r²SCAN predicts that HfCaN₂ [#166] has a computed least direct gap of 1.66 eV.
the study of a defect (r²SCAN, against HSE06's band edges) predicts that interstitial O in cubic SrTiO3 [Pm-3m] has a defect's formation energy in mid-gap, under the growth that favours it of 2.72 eV and an interstitial's formation energy in mid-gap, from its element of 1.62 eV.
r²SCAN+U gives SmCrTeO6 [P-31c] a density of 6.17 g/cm³ and an energy above competing phases of -15 meV/atom.
r²SCAN+DMFT on the frontier bands at 600 K, paramagnetic gives VCaO₂ [#166] (bands: r2scan, kelvin: 600) a paramagnet's gap by DMFT on the frontier bands of 3.8 eV and a paramagnet's lasting local moment along one axis by DMFT on the frontier bands of 3 μB.
GGA-PBEsol predicts that Zr4O [R-3] has a net magnetic moment of 0.00 μB per atom.
r²SCAN predicts that Zr₇PtO₁₆ [#1] has a formation energy of -3.31 eV per atom.
r²SCAN+U predicts that V₅Ca₃O₁₂ [#167] has a bulk modulus of 134 GPa.
HSE predicts that CrCuAs₂S₆ [#15] has a computed least direct gap of 1.73 eV.
r²SCAN gives O at an interstitial site (Oᵢ) in MoHfC₂ [#160] a binding energy of one added O atom of 0.35 eV, a volume that one added O atom takes up of 10.0 Å³ and a change of the cell's net moment with one O atom added of 0.00 μB.
r²SCAN+rVV10 gives MgAl2Po4 [P-3m1] a formation energy of -0.38 eV per atom.
r²SCAN+rVV10 gives Hg4Te3Se [P-43m] a net magnetic moment of 0.00 μB per atom.
r²SCAN+rVV10 gives Cd₃CaO₄ [#65] a computed band gap of 0.76 eV.
r²SCAN+rVV10 predicts that In₃Tl₃Er₂ [#47] has a formation energy of -0.39 eV per atom.
r²SCAN+rVV10 gives BiSn₂Te [#166] a volume of 30.9 Å³ per atom.
r²SCAN+U gives monoclinic WO2 [P21/c] a density of 10.46 g/cm³. Experimentally, it has a density of 10.8 g/cm³.
the study of a defect (r²SCAN, against HSE06's band edges) gives Sn on Hf's site in HfTaN3 [Pnma] a defect's formation energy in mid-gap, under the growth that favours it of 3.64 eV and a defect's formation energy in mid-gap on its cheapest site, under the growth that favours it of 3.64 eV.